DFT results

crystal & case & functional & remark & lower limit of log10 of the uptake rate on Cu(111) over that on HfO2 (150 °C) & lower limit of log10 of the uptake rate on Cu(111) over that on HfO2 (250 °C) & lower limit of log10 of the uptake rate on Cu(111) over that on HfO2 (350 °C) & upper limit of log10 of the uptake rate on Cu(111) over that on HfO2 (150 °C) & upper limit of log10 of the uptake rate on Cu(111) over that on HfO2 (250 °C) & upper limit of log10 of the uptake rate on Cu(111) over that on HfO2 (350 °C) \\
\hline
bare Cu(111) versus amorphous HfO2 with 6.7 OH per nm² & initial uptake of HfCl4 after the inhibitor 3-hexyne (100 Pa; a full layer wherever it stays), precursor at 10 Pa & transition-state theory on optB88-vdW//r²SCAN+rVV10 (no better than guessing on published processes) & r2SCAN+rVV10 missed its lab check on sticking probabilities; first steps on ideal surfaces, not a film's selectivity; one patch of a glass that a learned potential made; the limits are for a further step that takes 1 s or no time; this approach missed its lab check on selectivity; uptake on Cu(111) is rough; uptake on HfO2 may be too high & -8.1 & -9.6 & -10.6 & 0.0 & 0.0 & 0.0 \\